Computed values

| crystal | case | method | remark | change in the electrostatic potential step (vacuum above minus below) [mV] | switchable 2D polarization (half the magnitude of the change in the vertical dipole per area) [pC/m] |
|---|---|---|---|---|---|
| bilayer of GaSe-type Ga2SSe (S-Ga-Ga-Se from the bottom) on PtSe2 sliding from AbC AccA to AbC BaaB stacking | stacking written from the bottom layer up, anion sites capitalized, lattice mismatch fully accommodated by strain | HSE06-D3(BJ) on r2SCAN+rVV10 geometries | not checked against measurements | -66.9 | 0.296 |